First-principles data

| Formula | Space group | System | Functional | Voronoi spin population of the atom [electrons] |
|---|---|---|---|---|
| hexagonal La2O3 | P-3m1 | vanadium (V, which isn't a vacancy) on La's site, charge 0, spin 1, about C3v symmetry, nucleus: La with 7 O at 2.36 to 2.75 Å, 3.93 Å from the atom with the most spin, mean of 6 alike | PBEsol on HSE06 geometries | 0.005 |